Calculated properties

Task: estimate the DFT-LDA result for a sheet of GeSSe (+2.4% uniaxial strain in its plane, at right angles to a shortest lattice vector) (remark: doubtful).
Answer: work function 5.5 eV